Simulation summary

transition-state theory on optB88-vdW//r²SCAN+rVV10 gives the reaction N-H* + MoCl5 → N-MoCl4* + HCl on Si(100)-(2×1), with one NH2 and one H on each dimer, and every NH2 on the same side of the row (1.18 nm² cell, gas at 10 Pa) (remark: not checked against measurements; other bonds change too; the adsorbed by-product has given its proton to another atom) a Arrhenius activation energy of desorption of the gaseous product (250 °C) of 0.58 eV and a log10 of the rate constant of desorption of the gaseous product in s⁻¹ (250 °C) of 10.8.